Computed values

Crystal, Space group, Case, observed, Functional, Computed bandgap energy [eV]
Ga2S3 (100) surface, "Imm2, orthorhombic", 3.6 Å thick film, bulk Ga2S3 (Cc): band gap = 2.8 eV, HSE06, 3.79